Calculated properties

Ga2Ti6BC (C2/m) by HSE12 -> density of states within about 0.4 eV of the Fermi level 0.386 states/eV per atom, energy of mixing from Ti3GaC and Ti3GaB in the Cmcm structure -1.745 meV/atom
Ti5S2Se6Te2 (P3m1) by DFT-LDA -> density of states within about 0.4 eV of the Fermi level 0.471 states/eV per atom
Mn2FePb (P4/mmm) by DFT-LDA (remark: doubtful: it relaxed to a cell whose proportions differ from the given one's by over 8%) -> density of states within about 0.4 eV of the Fermi level 1.084 states/eV per atom, spin polarisation near the Fermi level 12.60 %, largest spin moment on one atom 2.060 μB
GaFeRh2 (P4/mmm) by r²SCAN -> density of states within about 0.4 eV of the Fermi level 0.526 states/eV per atom, spin polarisation near the Fermi level -50.84 %, highest zone-centre vibration of the computed cell 271.5 cm⁻¹, largest spin moment on one atom 3.374 μB
Ga2AlCo9 (Immm) by r²SCAN -> density of states within about 0.4 eV of the Fermi level 0.790 states/eV per atom, spin polarisation near the Fermi level -62.67 %, shear modulus (Hill average) 86.28 GPa, Young's modulus (Hill average) 223.7 GPa, highest zone-centre vibration of the computed cell 365.5 cm⁻¹, largest spin moment on one atom 2.160 μB
PbMn2 (P6_3/mmc) by PBEsol+SOC -> density of states within about 0.4 eV of the Fermi level 0.895 states/eV per atom, largest spin moment on one atom 3.132 μB, largest orbital moment on one atom, in size 0.033 μB
Ruddlesden-Popper Sr3Fe2O6 (I4/mmm), +1.5% shear strain between [001] and [110] by WC (remark: not the ground state) -> density of states within about 0.4 eV of the Fermi level 0.372 states/eV per atom, spin polarisation near the Fermi level -70.05 %, largest spin moment on one atom 3.538 μB
ordered Cu5Sn0.5Ge0.5 (C2/m), pressure: 6 GPa by HISS -> density of states within about 0.4 eV of the Fermi level 0.198 states/eV per atom
Zn10PdCo (C2/m) by HISS -> density of states within about 0.4 eV of the Fermi level 0.223 states/eV per atom
RuNiPd8V2 (C2/m), uniaxial strain ∥ [010]: +0.8% by r2SCAN+SOC -> density of states within about 0.4 eV of the Fermi level 1.054 states/eV per atom
AuRhNb6 (Pm-3) by r²SCAN -> density of states within about 0.4 eV of the Fermi level 0.966 states/eV per atom, shear modulus (Hill average) 85.80 GPa, Young's modulus (Hill average) 225.8 GPa, highest zone-centre vibration of the computed cell 278.9 cm⁻¹, energy of mixing from Nb3Rh and Nb3Au in the Pm-3n structure -0.267 meV/atom, Poisson's ratio (Hill average) 0.316
NbAg2Au2 (Cm) by WC -> density of states within about 0.4 eV of the Fermi level 0.769 states/eV per atom
V4Ni (Fmmm) by SCAN+rVV10 -> density of states within about 0.4 eV of the Fermi level 1.245 states/eV per atom
Cu2PtSc3 (P2/m) by GGA-PBEsol -> density of states within about 0.4 eV of the Fermi level 0.709 states/eV per atom, highest zone-centre vibration of the computed cell 253.0 cm⁻¹
NiLaGe3 (Fmm2) by HSE -> density of states within about 0.4 eV of the Fermi level 0.208 states/eV per atom
ScFe (Pm-3m) by HSE -> density of states within about 0.4 eV of the Fermi level 1.018 states/eV per atom, spin polarisation near the Fermi level -51.57 %, largest spin moment on one atom 3.060 μB
AlB2-type TaB2 (P6/mmm) by BEEF-vdW -> density of states within about 0.4 eV of the Fermi level 0.349 states/eV per atom, Drude plasma energy (mean over directions) 8.981 eV, Drude plasma energy (in the basal plane) 8.837 eV, Drude plasma energy (along c) 9.262 eV, resistivity times mean free path, ρλ (mean over directions) 5.830 10⁻¹⁶ Ω m², resistivity times mean free path, ρλ (in the basal plane) 5.952 10⁻¹⁶ Ω m²
AlMn2 (Fmmm) by rev-vdW-DF2 -> density of states within about 0.4 eV of the Fermi level 0.847 states/eV per atom
In4SbN3 (P-43m) by GGA-PBEsol -> density of states within about 0.4 eV of the Fermi level 0.373 states/eV per atom, energy of mixing from InSb and InN in the F-43m structure 317.7 meV/atom
BiCu4Ag4Sb3 (P-43m) by GGA-PBEsol -> density of states within about 0.4 eV of the Fermi level 0.359 states/eV per atom, highest zone-centre vibration of the computed cell 192.7 cm⁻¹, energy of mixing from AgCuSb and AgCuBi in the F-43m structure 0.303 meV/atom
SnTiNb2S8 (P-1), uniaxial strain ∥ [001]: +3% by rVV10 -> density of states within about 0.4 eV of the Fermi level 0.419 states/eV per atom, energy relative to the unstrained cell 6.220 meV/atom, uniaxial stress, positive in tension 3.108 GPa
MgPd3 (R-3m) by r2SCAN-L -> density of states within about 0.4 eV of the Fermi level 0.826 states/eV per atom
ordered InP0.5Sb0.5 (C2/m) by HSE -> density of states within about 0.4 eV of the Fermi level 0.375 states/eV per atom
Co6Zn3Si2Ge (Cmmm), +1% biaxial strain in the (001) plane by r²SCAN -> density of states within about 0.4 eV of the Fermi level 0.536 states/eV per atom, energy relative to the unstrained cell 1.051 meV/atom, mean in-plane stress, positive in tension 2.077 GPa
CoScHf (Ima2) by r²SCAN -> density of states within about 0.4 eV of the Fermi level 1.007 states/eV per atom, highest zone-centre vibration of the computed cell 244.9 cm⁻¹
RuNbHfN3 (P312) by optB86b-vdW -> density of states within about 0.4 eV of the Fermi level 0.570 states/eV per atom
Ga3CoTi2 (P4/mmm) by HSE -> density of states within about 0.4 eV of the Fermi level 0.452 states/eV per atom, spin polarisation near the Fermi level -4.17 %, largest spin moment on one atom 1.398 μB
CuRh2Zr3 (P4/mmm) by LDA (VWN) -> density of states within about 0.4 eV of the Fermi level 0.877 states/eV per atom
AlPdTe4 (P-1) by r²SCAN (remark: doubtful: this method may have relaxed the cell to another structure than the given one) -> density of states within about 0.4 eV of the Fermi level 0.436 states/eV per atom
ordered Sn0.75Ge0.25 (P-4m2) by SOGGA -> density of states within about 0.4 eV of the Fermi level 0.102 states/eV per atom, energy of mixing from Ge and Sn in the Fd-3m structure 35.98 meV/atom
Sn4Ni (Fmmm) by HSE -> density of states within about 0.4 eV of the Fermi level 0.371 states/eV per atom, highest zone-centre vibration of the computed cell 183.3 cm⁻¹
Ni3Pd2CrP3 (Amm2) by rMS-RPBEl -> density of states within about 0.4 eV of the Fermi level 0.392 states/eV per atom, spin polarisation near the Fermi level -7.69 %, largest spin moment on one atom 2.249 μB, energy of mixing from PdNiP and CrNiP in the P-62m structure -15.60 meV/atom